{"compound": "the reactant complex of the gas-phase abstraction Co(tmeda)Cl2 + SiH3 → Co(tmeda)Cl + SiH3Cl", "system": "triplet; tmeda: tetramethylethylenediamine", "method": "r²SCAN-D4//ωB97X-D3(BJ)", "remark": "not checked against measurements; spin-contaminated", "enthalpy at 298 K with respect to the infinitely separated reactants [kJ mol⁻¹]": -108.1}
{"compound": "intermediate complex in the ligand exchange NbCl5 + Al(C2H5)3 → Nb(C2H5)Cl4 + Al(C2H5)2Cl in the gas phase", "system": "singlet, with both the old and the new bonds", "method": "PBE0-D3(BJ)//ωB97X-D3(BJ)", "remark": "not checked against measurements", "enthalpy at 298 K with respect to the infinitely separated reactants [kJ mol⁻¹]": -85.1}
{"compound": "reactant complex (RC) of the protolysis Al(C2H5)3(g) + HCOOH(g) → Al(C2H5)2(HCOO)(g) + C2H6(g)", "system": "singlet", "method": "PW6B95-D3(BJ)//ωB97X-D3(BJ)", "remark": "not checked against measurements", "enthalpy at 298 K with respect to the infinitely separated reactants [kJ mol⁻¹]": -80.1}
{"compound": "product complex of the gas-phase oxygen transfer RuOF4 + CO → RuF4 + CO2", "system": "singlet", "method": "PBE0-D3(BJ)//ωB97X-D3(BJ)", "remark": "not checked against measurements", "enthalpy at 298 K with respect to the infinitely separated reactants [kJ mol⁻¹]": -204.2}
{"compound": "reactant complex of the gas-phase oxidative addition Mo(CH2CHCH2)Cp(CO) + SiH4 → MoH(CH2CHCH2)(SiH3)Cp(CO)", "system": "singlet", "method": "r²SCAN-D4//ωB97X-D3(BJ)", "remark": "not checked against measurements", "enthalpy at 298 K with respect to the infinitely separated reactants [kJ mol⁻¹]": -3.2}
{"compound": "intermediate complex in the ligand exchange ZrF4 + Al(C2H5)3 → Zr(C2H5)F3 + Al(C2H5)2F in the gas phase", "system": "singlet, with both the old and the new bonds", "method": "PBE0-D3(BJ)//ωB97X-D3(BJ)", "remark": "not checked against measurements", "enthalpy at 298 K with respect to the infinitely separated reactants [kJ mol⁻¹]": -94.8}
{"compound": "intermediate complex in the ligand exchange WOCl4 + AlH3 → WH(O)Cl3 + AlH2Cl in the gas phase", "system": "singlet, with both the old and the new bonds", "method": "PBE0-D3(BJ)//ωB97X-D3(BJ)", "remark": "not checked against measurements", "enthalpy at 298 K with respect to the infinitely separated reactants [kJ mol⁻¹]": -100.1}
{"compound": "pre-reaction adduct for gas-phase formation of MoO2(OSiH3)Br and HBr from MoO2Br2 and SiH3OH", "system": "singlet; second reactant: a molecular model of a lone silanol, in its smallest model; surface modeled: silica", "method": "ωB97M-V//ωB97X-D3(BJ)", "remark": "not checked against measurements", "enthalpy at 298 K with respect to the infinitely separated reactants [kJ mol⁻¹]": -34.7}
{"compound": "pre-reaction complex of the gas-phase ligand exchange RhCl(CO)2 + AlH(CH3)2 → RhH(CO)2 + Al(CH3)2Cl", "system": "singlet", "method": "PW6B95-D3(BJ)//ωB97X-D3(BJ)", "remark": "not checked against measurements", "enthalpy at 298 K with respect to the infinitely separated reactants [kJ mol⁻¹]": -169.0}
{"compound": "gas-phase WF6 + AlCl3 ligand-exchange product complex before dissociation into WClF5 and AlCl2F", "system": "singlet", "method": "PW6B95-D3(BJ)//ωB97X-D3(BJ)", "remark": "not checked against measurements", "enthalpy at 298 K with respect to the infinitely separated reactants [kJ mol⁻¹]": -54.4}
{"compound": "reactant complex (RC) of the protolysis MoOF4(g) + HCOOH(g) → MoO(HCOO)F3(g) + HF(g)", "system": "singlet", "method": "PW6B95-D3(BJ)//ωB97X-D3(BJ)", "remark": "not checked against measurements", "enthalpy at 298 K with respect to the infinitely separated reactants [kJ mol⁻¹]": -71.6}
{"compound": "intermediate of the gas-phase reaction Hf(CH3O)(MeCp)2(CH3) + cyclo[OSiH2OSiH2] → Hf(OSiH2OSiH2OCH3)(MeCp)2(CH3)", "system": "singlet, with both the old and the new bonds; second reactant: a molecular model of a siloxane ring of two Si; surface modeled: silica", "method": "PW6B95-D3(BJ)//ωB97X-D3(BJ)", "remark": "not checked against measurements", "enthalpy at 298 K with respect to the infinitely separated reactants [kJ mol⁻¹]": -104.0}